r²SCAN gives Rh2Si (Pnma) (Co2Si-type structure, axes b < a < c, in shear on (010) along [001], other stresses relaxed) a separation of the neighboring rhodium atoms pulled apart most when sheared to 0% strain of 2.801 angstrom, a separation of the neighboring rhodium atoms pulled apart most when sheared to 1.4% strain of 2.818 angstrom, a separation of the neighboring rhodium atoms pulled apart most when sheared to 3.5% strain of 2.849 angstrom, a separation of the neighboring rhodium atoms pulled apart most when sheared to 7% strain of 2.907 angstrom, a separation of the neighboring rhodium atoms pulled apart most when sheared to 10.5% strain of 2.975 angstrom and a separation of the neighboring rhodium atoms pulled apart most when sheared to 12.2% strain of 3.018 angstrom.